We ran PBEsol on HfZr6TaN8 (space group Fm-3m) and found that its bulk modulus is 283 GPa.